Within PBEsol+U+SOC, DyCsSe$_{2}$ in R$\bar{3}$m, rhombohedral is found to have a largest on-site spin moment of 4.852 Bohr magnetons and a maximum absolute local orbital moment of 1.122 Bohr magnetons.
Within r²SCAN, LaAgIn$_{5}$ in P4/mmm, tetragonal (-2.25% biaxial strain in the (001) plane, other dimensions held) is found to have an E$_{strain}$ of 9.885 meV/atom and a mean in-plane normal stress in the tension-positive convention of -2.946 GPa.
Sc$_{4}$O$_{3}$ in I4/mmm, tetragonal (on the lattice of Y4O3) was studied in PBEsol, where its near-Fermi-level density of states (DOS, window half-width ≈ 0.2 eV) equals 0.809 states/eV per atom.
Within DD-RSH-CAM, CO2 in P42/mnm is found to have a calculated band gap E$_{g}$ of 12.4 eV.